Calculated properties

trigonal CaYNi2Ge2 in P-3m1, trigonal; DFT (PBEsol); total magnetic moment per atom 0.00 μB per atom